Computed values

r2SCAN + T-matrix run on 4H-SiC (space group P63mc), substitutional In on the Si site (In_Si), 4H polytype, hexagonal (h) Si site, charge -1 (remark: not checked against measurements; the defect's scattering is probably a little low; a weak resonance can come from the cell's size) finished: resonant frequency of phonon–defect scattering = 4.4 THz
PBEsol (partly with r2SCAN force constants) + T-matrix run on cubic diamond (C), B interstitial defect (B_i), charge -1 (remark: not checked against measurements; from a small supercell, whose images affect the defect strongly) finished: resonant frequency of phonon–defect scattering = 11 THz